Calculated properties

At the r²SCAN level, Ca4Se5Zn (I-4m2) shows a cell volume per atom of 32.4 Å³/atom.
According to HSE, F2Sr2Te (I4/mmm) has a computed Eg^dir of 3.493 eV.
At the r2SCAN+D3(BJ)-ATM level, BBiS4Sr (C2/m) (+2.4% biaxial strain in the (100) plane, other dimensions held) shows a computed band gap Eg of 2.24 eV.
According to HSE, L12 GeNi3 (Pm-3m) (+1.6% uniaxial strain along [111]) has an average DOS within approximately ±0.2 eV of the Fermi level of 0.358 states/eV per atom, an average electron speed at the Fermi level of 1.845 10⁵ m/s, a total energy per atom referenced to zero strain of 2.482 meV atom⁻¹ and a uniaxial stress (tension positive) of 4.440 GPa.